Simulation summary

Calculations on wurtzite GaN with Be on 18.8% of the cation sites and compensating vacancies on 6.25% of the N sites (no applied stress, one SQS realization with cell contents Ga₃₉Be₉N₄₅) with r²SCAN+rVV10 (remark: not checked against measurements) yield a cell parameter a of 3.139 Å and a unit-cell edge c of 5.099 Å. Calculations on H interstitial in amorphous In-Zn-O (In:Zn = 1:5) (150-atom supercell, sample 2) with HSE06 (relaxed in HSE06) (remark: a learned potential made the glass; the activation energy is too high, to judge by measurements) yield a long-range migration barrier from the lowest-energy site, charge state +1 of 1.30 eV. With LAK on r²SCAN geometries, we obtain for an O atom (neighbours In at 2.03 Å (which has 4 O), In at 2.08 Å (6 O), In at 2.09 Å (5 O); 2.72 Å from the defect) at an O vacancy holding one H (charge +1; as H on metal; the missing O was bonded to 4 In; nearest metals In at 2.0 Å, In at 2.1 Å, In at 2.4 Å, In at 2.4 Å and In at 3.7 Å) in amorphous In₂O₃ (remark: such values missed their lab check; a learned potential made the glass) a C_Q (e²qQ/h) of ¹⁷O of 4.46 MHz and an asymmetry parameter η of the electric field gradient tensor of 0.54. With DFT (PBEsol), we obtain for Si at the fcc Cu Σ17(410)[001] symmetric tilt grain boundary (one impurity atom per 0.79 nm²) (remark: the same calculation in r2SCAN missed its lab check) a segregation energy at the most stable site, relative to a substitutional site in bulk Cu (negative = favorable segregation) of -0.33 eV. With r²SCAN-D4//ωB97X-D3(BJ), we obtain for the gas-phase dissociative ionization e⁻ + SiMe(CF3) → SiMe + CF3⁺ + 2 e⁻ (remark: not checked against measurements) a 0 K thermochemical threshold energy of 12.00 eV. With DFT (r2SCAN), we obtain for a monovacancy neighboring O in an interstitial position in diamond-cubic Ge (Fd-3m) (energetically preferred configuration in each charge state) a relaxation volume in charge state -1 with the Fermi level at the valence band maximum of -10.7 Å³, a relaxation volume in charge state -1 with the Fermi level at the conduction band minimum of -18.1 Å³, a minimum dE_f/dε over defect orientations for biaxial tensile strain in the (001) plane, q = -1, E_F at the VBM of -3 meV/%, a biaxial strain coefficient of the defect formation energy ((001) plane, tensile positive), highest value over all orientations, charge state -1, Fermi energy at the valence-band edge of 192 meV/%, a dE_f/dε for uniaxial stress ∥ [110] (ε > 0 in tension, q = -1, E_F = E_VBM, min. over orientations) of -1 meV/% and a max. dE_f/dε over orientations (uniaxial stress ∥ [110], tensile ε > 0, q = -1, E_F = E_VBM) of 132 meV/%. With DFT (r2SCAN), we obtain for an In atom (bonded to 6 O; to 5 O without the defect; 2.89 Å from the defect) at an O vacancy (charge +2; the missing O was bonded to 3 In; nearest metals In at 2.2 Å, In at 2.9 Å, In at 3.0 Å, Zn at 3.1 Å and Ga at 3.6 Å) in a-InGaZnO (In:Ga:Zn = 2:1:2) (remark: such values missed their lab check, which had only other elements; a learned potential made the glass) a ¹¹⁵In NQCC (C_Q) of -351 MHz and an asymmetry parameter η of the electric field gradient tensor of 0.75. With LAK + Boltzmann transport with a constant mean free path, we obtain for Ta2NiSe5 (Cmcm) (r2SCAN structure, axes a < b < c) (remark: not checked against measurements; without dispersion, so weakly bound layers or chains may lie too far apart) a three-axis average of the transverse orbital MR at a field-mean free path product of 100 T nm of 5.4 %, a three-axis average of the transverse orbital MR at a field-mean free path product of 1000 T nm of 79 %, a longitudinal orbital MR ratio [ρ(B) − ρ(0)]/ρ(0) at Bℓ = 100 T nm, three-axis mean of 2.5 % and a longitudinal orbital MR ratio [ρ(B) − ρ(0)]/ρ(0) at Bℓ = 1000 T nm, three-axis mean of 18 %. With DFT (PBEsol), we obtain for Si at the (21-31) twin boundary in hcp Ru (one solute atom per 0.93 nm²) (remark: the same calculation in r2SCAN missed its lab check) a segregation energy at the most stable site, relative to a substitutional site in bulk Ru (negative = favorable segregation) of -1.16 eV. With HSE06 on r²SCAN geometries, we obtain for an O atom (bonded to 1 In, 1 Ga and 1 Zn; 1.62 Å from the defect) at interstitial H (charge -1; as a hydroxyl; nearest metals Ga at 2.3 Å, Zn at 2.6 Å, In at 2.8 Å, In at 2.8 Å and Zn at 2.9 Å) in a-InGaZnO₄ at a low density of 5.53 g/cm³ (remark: such values missed their lab check; a learned potential made the glass; it may ionize in a larger cell; metals trap two of the electrons, and in HSE06 such forms are almost never as stable as charge +1; includes a lasting rearrangement of the glass) a C_Q (e²qQ/h) of ¹⁷O of -2.15 MHz. Calculations on silicon–bromine bond scission in SiH₃-Br on reaction with HF₂⁻ under aqueous conditions (plus 3 explicit H2O, etchant conc. 1 M, proceeding associatively on a path other than the lowest found) with LC-ωPBE-D3(BJ)/SMD//B3LYP-D4 (remark: this method missed its lab check; rough, as a constrained structure stands in for a saddle) yield a Gibbs free energy barrier at 25 °C (largest rise from the reactants or any preceding minimum) of 32.1 kJ/mol. Calculations on the reaction SnCl4(g) + H* → SnCl3* + HCl(g) (exchange with a surface group; the two bonds swap partners) at a surface Si atom on Si(111) with hydrogen termination (cell area 1.15 nm²) with RPBE//r²SCAN+rVV10 (remark: not checked against measurements) yield a reactant E_ad (negative for exothermic adsorption) of 0.20 eV.